The C_N–Si_Al pair in wurtzite aluminium nitride [P63mc, No. 186] (charge +1, spin 1/2, about Cs symmetry, nucleus: Al with 4 N at 1.88 to 1.93 Å, 4.81 Å from the atom with the most spin) was studied in r2SCAN on HSE06 geometries, where its ²⁷Al quadrupolar coupling constant equals 4.36 MHz and its Voronoi spin population of the atom equals 0.006 electrons.
The point defect Ta_i in corundum (aluminium oxide) (charge +1, spin 1, about S6 symmetry, nucleus: Al with 6 O at 1.82 to 2.01 Å, 2.87 Å from the atom with the most spin, mean of 6 alike) was studied in DD-PBE0 on HSE06 geometries (remark: the sign means little, as η is near 1), where its ²⁷Al quadrupolar coupling constant equals 3.31 MHz.